r²SCAN run on ordered GaP0.75As0.25 in Pmm2 finished: lowest optical phonon at the zone centre (negative if imaginary) = 85.07 cm⁻¹, mean lattice thermal conductivity at 300 K = 48.48 W/(m K), mean lattice thermal conductivity at 300 K with a single isotope of each element = 50.39 W/(m K)
GGA-PBEsol run on K3RbCdAs2 in R3m finished: lowest optical phonon at the zone centre (negative if imaginary) = 35.67 cm⁻¹
r²SCAN run on GaInAsBi in P3m1, on the lattice of GaInAsSb finished: lowest optical phonon at the zone centre (negative if imaginary) = 16.78 cm⁻¹
GGA-PBEsol run on ordered RbLiTe0.5Se0.5 in Imma, +1% uniaxial strain along [001] finished: lowest optical phonon at the zone centre (negative if imaginary) = 55.53 cm⁻¹, mean electronic relative permittivity = 4.410, long-wavelength refractive index (mean over directions) = 2.100